{"formula": "BaW₂₄Al₄Ge₂B₂₄", "sg": "P4̄2m", "xc": "r²SCAN", "net spin moment [μ_B/atom]": 0.0}